DFT results

PBEsol (partly with r2SCAN force constants) + T-matrix and Boltzmann transport run on rutile germanium dioxide, Ga on the Ge site, charge -1, no free-carrier scattering, 1e20 defects/cm³ (remark: the same calculation in r2SCAN missed its lab check on dopants that give free carriers; the defect's scattering is probably a little low) finished: in-plane (⊥ c) lattice thermal conductivity at room temperature = 35.8 W/m·K, c-axis lattice thermal conductivity κL at room temperature = 58.2 W/m·K
r2SCAN on r2SCAN+rVV10 geometries run on TiN(111), with a full layer of O in the places of the next N, and H on one O in three, reacted N2H4 (turned into H5N2 (with H from the slab, with no bond to the surface)), coverage 1.08 per nm² (remark: an idealized termination; other products may be lower) finished: electron work function (EWF) with adsorbate = 2.66 eV
ωB97X-D3(BJ) run on gaseous PbS2⁺, doublet, cation of: lead disulfide finished: Hirshfeld atomic charge of Pb = 0.84 e, lowest S Hirshfeld atomic charge = -0.02 e, most positive Hirshfeld charge on a single S atom = 0.18 e, Hirshfeld spin population ρ_spin(Pb) = 0.00, lowest spin population on an individual sulfur atom from Hirshfeld analysis = 0.10, max. Hirshfeld spin on any one S atom = 0.90
ωB97M-V/SMD//B3LYP-D4 run on HOCl + GeH2(SiH3)2 reaction yielding HCl + GeH2(SiH3)(OSiH3) in water, undissociated molecules at 1 mol/L in pure water, no explicit solvent (remark: checked against only a few measurements) finished: G(products) − G(reactants) at 25 °C = -333.6 kJ mol⁻¹, electronic energy change of the reaction = -338.0 kJ mol⁻¹
DFT (r2SCAN) run on amorphous phase of In-Ga-Zn-O with 1:4:1 cation stoichiometry, O atom (neighbours Ga at 1.87 Å (which has 3 O), Zn at 2.14 Å (5 O), In at 2.21 Å (5 O), In at 2.32 Å (5 O); 2.86 Å from the defect) at an O vacancy (charge +1; the missing O was bonded to 2 Ga and 1 Zn; nearest metals Ga at 1.8 Å, Ga at 1.9 Å, Zn at 2.2 Å, Zn at 3.6 Å and Zn at 3.7 Å) (remark: a learned potential made the glass; this form is never the stable one in HSE06) finished: s-orbital spin population in the atom's PAW sphere = 0.004 electrons, on-site p spin magnetisation within the PAW radius = 0.053 electrons
DFT (r2SCAN) run on InGaZnO4 in the amorphous state, O atom (bonded to 4 In; 3.72 Å from the defect) at an O vacancy holding two H (charge 0; as two H on metals; the missing O was bonded to 3 In and 1 Zn; nearest metals In at 2.1 Å, In at 2.3 Å, Zn at 2.3 Å, In at 2.4 Å and Zn at 2.9 Å) (remark: such values missed their lab check; a learned potential made the glass; includes a lasting rearrangement of the glass) finished: ¹⁷O quadrupolar coupling constant C_Q = -1.25 MHz, quadrupolar asymmetry parameter ηQ = 0.03
binary-encounter-Bethe (BEB) theory on Hartree-Fock orbitals with an ωB97M-V threshold run on gaseous Si(O)H, name: hydridooxosilicon (remark: not checked against measurements) finished: position of the maximum in the electron ionisation cross-section = 74 eV
LAK run on Nb2CP in P63/mmc, r2SCAN structure finished: Sharvin conductance per unit area through the (0001) plane = 0.634 ×10¹⁵ S/m², Sharvin conductance per unit area through the (10-10) plane = 0.585 ×10¹⁵ S/m², Sharvin conductance per unit area through the (11-20) plane = 0.579 ×10¹⁵ S/m², Sharvin conductance per unit area through the (10-11) plane = 0.591 ×10¹⁵ S/m²
r2SCAN ΔSCF on r2SCAN+rVV10 geometries run on hydroxylated m-HfO2(-111) with terminal and bridging OH coverages of 2.3 and 2.3 nm⁻², Br atom (in Br3Hf; bonded to Hf) of reacted HfBr4 (split into Br3Hf (on Hf and O) and Br (on Hf)), coverage 0.76 per nm² (remark: not checked against measurements; other products may be lower) finished: Br 3d5/2 binding energy shift relative to Br bonded to Hf in gas-phase HfBr4 = -2.17 eV, initial-state part of BE(Br 3d5/2) − BE(3d5/2 of Hf-bonded Br in HfBr4 gas) = -1.24 eV, final-state contribution to the Br 3d5/2 core-level shift relative to Br bonded to Hf in gas-phase HfBr4 = -0.93 eV
RPBE run on rhodium (Rh), interstitial O, in the lowest form on its migration path (remark: the same calculation in PBEsol missed its lab check) finished: isotropic elastic dipole (positive for lattice expansion) = 18.7 eV
B3LYP-D4/C-PCM run on third intermediate in the aqueous cleavage of the Si-N bond of Si(NH2)3-N(CH3)SiH3 (a cluster model of SiCN) by HF with H3O⁺, 3 further explicit waters, etchant at 1 mol/L, its parts already together, associative path; at this point: adduct finished: d(Si–N) for the bond to the leaving group = 1.782 Å
vdW-DF2 run on clean (110) surface of tantalum with adsorbed N,N-dimethyltrimethylsilylamine, coverage 0.81 per nm², intact (remark: the same calculation in r2SCAN+rVV10 missed its lab check) finished: adsorption energy E_ads (negative = exothermic) = -0.53 eV
a collision-limit estimate on CCSD(T)//PBE0-D3(BJ) run on gas-phase reaction Ag(hfac)(NCMe) → Ag(hfac) + MeCN, NCMe: acetonitrile, hfac: hexafluoroacetylacetonato (remark: not checked against measurements) finished: maximum possible log10 k∞ at 200 °C, k∞ in s⁻¹ = 5.6, maximum possible log10 k∞ at 300 °C, k∞ in s⁻¹ = 7.6, maximum possible log10 k∞ at 400 °C, k∞ in s⁻¹ = 8.9
B3LYP-D4/C-PCM with no outer waters run on aqueous [TeO(HO2)3(OH)2]⁻, octahedral, singlet, ligand bound by 3 O, protonated at O ×3; ligand, in any protonation state: peroxide finished: largest harmonic vibrational wave number ν̃ = 3731 cm-1
r2SCAN with HSE06 band edges run on GeSi3 in P-4m2, tetragonal, Sb on the Ge site, an ordered alloy (remark: a further charge may be stable; this method missed its lab check) finished: most positive thermodynamically stable charge state = 1 e, lowest stable charge state = 0.00 e
r2SCAN+rVV10 run on As(NMe2)3 adsorbed on bare Cu(111), coverage 1.14 per nm², intact finished: net Bader charge of the adsorbate = 0.08 e, ΔΦ = -1.76 eV